Task: estimate the HSE06@PBE result for a (11-20)-oriented ordered Ga₀.₅Al₀.₅N surface (P3m1) (slab thickness = 6.3 Å).
Answer: calculated direct gap Eg,dir 3.410 eV